Computed values

TiMo2Ni9 [R3m] by LDA (remark: doubtful: it includes the strain energy of another functional's geometry) → formation energy per atom -0.2 eV per atom
RuPtPdNi [Pmmm] by PBE (remark: doubtful: it includes the strain energy of another functional's geometry) → formation energy per atom 0.2 eV per atom
potassium mercury arsenide (KHgAs) [P6$_3$/mmc, hexagonal] by PBEsol → formation energy per atom -0.4 eV per atom
ScSbSe$_2$Te [R3m, rhombohedral] by PBE+D3(BJ) → formation energy per atom -0.8 eV per atom
hafnium tantalum niobium carbide (HfTaNbC$_3$) [P3m1, trigonal] by PBE (remark: doubtful: it includes the strain energy of another functional's geometry) → formation energy per atom -0.8 eV per atom
CdMnSeTe [Cm] by LDA (remark: doubtful: it includes the strain energy of another functional's geometry) → formation energy per atom -0.2 eV per atom
tin bismuth niobium oxide (Sn$_2$BiNbO$_6$) [P4/mmm, tetragonal] by PBEsol (remark: doubtful: it includes the strain energy of another functional's geometry) → formation energy per atom -1.4 eV per atom
CsCl-type nickel monoaluminide by MACE-MPA-0 (machine-learned potential) → formation energy per atom -0.7 eV per atom; vs measured: formation enthalpy -117.6 kJ/mol, or -0.60927 eV/atom (298 K)
TiGaO3 [R3c] by PBEsol → formation energy per atom -2.3 eV per atom
ordered HgSnSe$_{0.5}$Te$_{1.5}$ [P4/mmm, tetragonal] by r²SCAN (remark: doubtful: it includes the strain energy of another functional's geometry) → formation energy per atom -0.2 eV per atom
PbSi3C2Ge2 [P3m1] by rev-vdW-DF2 → formation energy per atom 0.3 eV per atom
WSeO$_6$ [P2$_1$, monoclinic] by PBEsol → formation energy per atom -1.2 eV per atom
ordered NaTa$_{0.5}$Nb$_{0.5}$O$_3$ [Cm, monoclinic] by PBE → formation energy per atom -2.6 eV per atom
lithium iron nickel oxide (Li$_3$Fe$_4$NiO$_8$) [C2/m, monoclinic] by PBE+U → formation energy per atom -1.8 eV per atom
A15 Nb$_3$Sb by revPBE (remark: doubtful: it includes the strain energy of another functional's geometry) → formation energy per atom -0.3 eV per atom
ordered In$_{0.6}$Ga$_{0.4}$P$_{0.2}$Sb$_{0.8}$ [R3m, rhombohedral] by MACE-MPA-0 (machine-learned potential) → formation energy per atom -0.1 eV per atom